We ran r2SCAN meta-GGA on La2O7Pu2 (space group Fd-3m, cubic) and found that its theoretical band gap including spin-orbit coupling is 0.58 eV.
When substitutional niobium on the titanium site in ordered PbZr0.75Ti0.25O3 (space group P1, triclinic) (growth conditions giving the lowest defect formation energy) is calculated with r²SCAN with HSE06 band edges (remark: further charges may be stable), the formation energy at the VBM for charge state +1 is -2.39 eV.